Crystal  Symmetry  System  Method  Remark  Result
PtIn2SnO6  R3  -  SevenNet-l3i5 (machine-learned potential)  without LO-TO splitting  highest optical phonon frequency at Γ 517 cm⁻¹
orthorhombic ordered Ta₀.₅Nb₀.₅W  Pmmm  (001) in-plane biaxial strain of +3%, no out-of-plane cell relaxation  vdW-DF-cx  -  calculated bandgap energy 0.00 eV